First-principles data

1. Ru2YGe2 (I4/mmm, tetragonal): phonons alone in r2SCAN, at 300 K electron mean free path λ at room temperature (r2SCAN) 7.9 nm
2. Zn2CsSb2 (I4/mmm, tetragonal): phonons alone in r2SCAN, at 300 K electron mean free path λ at room temperature (r2SCAN) 8.0 nm
3. ThCoSi3 (I4mm): phonons alone in r2SCAN, at 300 K electron mean free path λ at room temperature (r2SCAN) 8.9 nm
4. GaCu2Sr (R-3m, rhombohedral): phonons alone in r2SCAN, at 300 K electron mean free path λ at room temperature (r2SCAN) 8.8 nm
5. Al2La2Br (P6_3/mmc, hexagonal): phonons alone in r2SCAN, at 300 K electron mean free path λ at room temperature (r2SCAN) 9.5 nm
6. CuSrK2 (R-3m, rhombohedral): phonons alone in r2SCAN, at 300 K electron mean free path λ at room temperature (r2SCAN) 37.3 nm
7. In3Lu (Pm-3m, cubic): phonons alone in r2SCAN, at 300 K electron mean free path λ at room temperature (r2SCAN) 10.2 nm
8. Be4Pd3Rh (Im-3m, cubic): phonons alone in r2SCAN, at 300 K electron mean free path λ at room temperature (r2SCAN) 36.5 nm
9. Cu4SrP3 (P4/mmm, tetragonal): phonons alone in r2SCAN, at 300 K electron mean free path λ at room temperature (r2SCAN) 9.2 nm
10. NiLi2Si (F-43m, cubic): phonons alone in r2SCAN, at 300 K electron mean free path λ at room temperature (r2SCAN) 10.0 nm
11. AgRhH2 (R-3m, rhombohedral): phonons alone in r2SCAN, at 300 K electron mean free path λ at room temperature (r2SCAN) 16.1 nm
12. Pd2MgLi (Fm-3m, cubic): phonons alone in r2SCAN, at 300 K electron mean free path λ at room temperature (r2SCAN) 45.6 nm
13. IrBa2H4 (I4/mmm, tetragonal): phonons alone in r2SCAN, at 300 K electron mean free path λ at room temperature (r2SCAN) 17.4 nm
14. ordered Ga0.75Al0.25 (Cm, monoclinic): phonons alone in r2SCAN, at 300 K electron mean free path λ at room temperature (r2SCAN) 17.5 nm
15. NbH (Cccm): phonons alone in r2SCAN, at 300 K electron mean free path λ at room temperature (r2SCAN) 13.8 nm
16. CsLaHg2Cd2 (P63/mmc): phonons alone in r2SCAN, at 300 K electron mean free path λ at room temperature (r2SCAN) 3.9 nm